| formula | theory | remark | result |
|---|---|---|---|
| P6_3mc BeO (10-10)/Pnma SrCaSn (001) heterojunction | r²SCAN+rVV10 with HSE06 band edges | - | VBM of BeO relative to SrCaSn -5.44 eV; CBM of BeO relative to SrCaSn 3.53 eV |
| interface between Al3Sc (111) and Zr-terminated ZrB2 (0001) (aluminium diboride type) | r²SCAN+rVV10 | - | reversible work per unit area to separate the interface into two free surfaces 3.47 J/m2; interfacial work of adhesion (bounded above by 2γ of the metal) 3.00 J/m2; contact angle (CA) 0 degrees; interfacial spacing d 2.57 Å |
| amorphous Y0.6Zr0.4O1.7 on GaN | r²SCAN with hybrid band edges | a learned potential made the glass | VBM of GaN relative to Y0.6Zr0.4O1.7 1.071 eV |
| Fd-3m YRh2 (100)/P4_2/nmc ZrO2 (001) junction | r²SCAN+rVV10 | this method failed a lab check: work of separation | work per unit area to separate the interface into two free surfaces 2.13 J/m2 |
| ZrRh3/SiGe (110) interface | r²SCAN with HSE06 band edges | this method failed its lab check | φ_Bn 0.81 eV; φ_Bp 0.23 eV |
| P63/mmc AuSn(0001) on Pm-3m CuAu3(111) | r²SCAN+rVV10 | - | work per unit area to separate the interface into two free surfaces 1.83 J/m2; shortest distance across the interface 2.51 Å; contact potential difference Φ(AuSn) − Φ(CuAu3) -0.63 eV |
| interface between Hf (0001) and YOF (0001) (rhombohedral oxyfluoride type) | r²SCAN+rVV10 with HSE06 band edges | - | φ_Bn 1.77 eV |
| In0.4375Al0.375Ga0.1875As0.9375P0.0625/In0.4375Ga0.5625As heterojunction, (001) orientation, at the in-plane lattice constant of InP | HSE06 + spin-orbit coupling | - | CBM of In0.4375Ga0.5625As relative to In0.4375Al0.375Ga0.1875As0.9375P0.0625 -0.406 eV; VBM of In0.4375Al0.375Ga0.1875As0.9375P0.0625 relative to In0.4375Ga0.5625As -0.215 eV; theoretical band gap E_g of In0.4375Al0.375Ga0.1875As0.9375P0.0625 1.248 eV; theoretical band gap E_g of In0.4375Ga0.5625As 0.627 eV |